Simulation summary

gaseous YHCl2, name: dichlorohydridoyttrium by binary-encounter-Bethe (BEB) theory on G0W0 levels//ωB97X-D3(BJ) (remark: not checked against measurements) → electron-impact total ionization cross section (TICS) at 12 eV 0.355 Å², electron-impact total ionization cross section (TICS) at 15 eV 2.54 Å², electron-impact total ionization cross section (TICS) at 20 eV 5.65 Å², electron-impact total ionization cross section (TICS) at 30 eV 9.23 Å², electron-impact total ionization cross section (TICS) at 50 eV 11.8 Å², electron-impact total ionization cross section (TICS) at 70 eV 12.1 Å²
gaseous CrBr4, name: chromium tetrabromide by binary-encounter-Bethe (BEB) theory on G0W0 levels//ωB97X-D3(BJ) (remark: not checked against measurements) → electron-impact total ionization cross section (TICS) at 12 eV 0.755 Å², electron-impact total ionization cross section (TICS) at 15 eV 4.18 Å², electron-impact total ionization cross section (TICS) at 20 eV 9.25 Å², electron-impact total ionization cross section (TICS) at 30 eV 15.3 Å², electron-impact total ionization cross section (TICS) at 50 eV 19.5 Å², electron-impact total ionization cross section (TICS) at 70 eV 19.9 Å²
gaseous TiF4(SMe2), name: (dimethyl sulfide)tetrafluorotitanium by binary-encounter-Bethe (BEB) theory on G0W0 levels//ωB97X-D3(BJ) (remark: not checked against measurements) → electron-impact total ionization cross section (TICS) at 12 eV 0.223 Å², electron-impact total ionization cross section (TICS) at 15 eV 0.942 Å², electron-impact total ionization cross section (TICS) at 20 eV 4.23 Å², electron-impact total ionization cross section (TICS) at 30 eV 9.72 Å², electron-impact total ionization cross section (TICS) at 50 eV 14.9 Å², electron-impact total ionization cross section (TICS) at 70 eV 16.7 Å²
gaseous SnMe3(CF3), name: trimethyl(trifluoromethyl)tin by binary-encounter-Bethe (BEB) theory on G0W0 levels//ωB97X-D3(BJ) (remark: not checked against measurements) → electron-impact total ionization cross section (TICS) at 12 eV 0.401 Å², electron-impact total ionization cross section (TICS) at 15 eV 1.54 Å², electron-impact total ionization cross section (TICS) at 20 eV 5.22 Å², electron-impact total ionization cross section (TICS) at 30 eV 11.1 Å², electron-impact total ionization cross section (TICS) at 50 eV 16.3 Å², electron-impact total ionization cross section (TICS) at 70 eV 17.8 Å²
gaseous BrNO, name: nitrosyl bromide by binary-encounter-Bethe (BEB) theory on G0W0 levels//ωB97X-D3(BJ) (remark: not checked against measurements) → electron-impact total ionization cross section (TICS) at 12 eV 0.461 Å², electron-impact total ionization cross section (TICS) at 15 eV 1.56 Å², electron-impact total ionization cross section (TICS) at 20 eV 3.05 Å², electron-impact total ionization cross section (TICS) at 30 eV 5.28 Å², electron-impact total ionization cross section (TICS) at 50 eV 7.07 Å², electron-impact total ionization cross section (TICS) at 70 eV 7.43 Å²
gaseous NbF4(OiPr), name: tetrafluoro(isopropoxo)niobium by binary-encounter-Bethe (BEB) theory on Hartree-Fock orbitals with an ωB97M-V threshold (remark: not checked against measurements) → electron-impact total ionization cross section (TICS) at 12 eV 0.0131 Å², electron-impact total ionization cross section (TICS) at 15 eV 0.312 Å², electron-impact total ionization cross section (TICS) at 20 eV 2.25 Å², electron-impact total ionization cross section (TICS) at 30 eV 7.15 Å², electron-impact total ionization cross section (TICS) at 50 eV 12.3 Å², electron-impact total ionization cross section (TICS) at 70 eV 14.3 Å²
gaseous SnMe3(OH), name: hydroxotrimethyltin by binary-encounter-Bethe (BEB) theory on G0W0 levels//ωB97X-D3(BJ) (remark: not checked against measurements) → electron-impact total ionization cross section (TICS) at 12 eV 0.524 Å², electron-impact total ionization cross section (TICS) at 15 eV 2.02 Å², electron-impact total ionization cross section (TICS) at 20 eV 5.76 Å², electron-impact total ionization cross section (TICS) at 30 eV 10.9 Å², electron-impact total ionization cross section (TICS) at 50 eV 15.0 Å², electron-impact total ionization cross section (TICS) at 70 eV 15.7 Å²